BaCoP2O7 (P-1, No. 2) was studied in r²SCAN+U, where its magnetization M equals 0.00 μ_B/atom. YZrCo2Zn (Imm2) was studied in r²SCAN, where its magnetization M equals 0.00 μ_B/atom. Within r²SCAN+rVV10, Tl3MnAl2Te6 (C2/m, No. 12) is found to have a magnetization M of 0.36 μ_B/atom. Within r²SCAN, Ba3Th2UN6 (C2/m, No. 12) is found to have a magnetization M of 0.00 μ_B/atom.